(01-12) TiW3 surface [R-3m, rhombohedral] by DFT-r2SCAN -> WF 4.04 eV
AgGaTeS [Cc], temperature: 300 by DFT-r2SCAN -> c-axis lattice thermal conductivity at 300 K from the Boltzmann transport equation with r2SCAN 1.28 W m⁻¹ K⁻¹
(120) Fe9Sn surface [P4/m, tetragonal] by DFT-r2SCAN -> specific surface energy 2.00 J m-2
Sm6CrO12 [R-3], temperature: 300 by Boltzmann equation in r2SCAN -> mean relative phonon linewidth at 300 K (r2SCAN) 39.0 %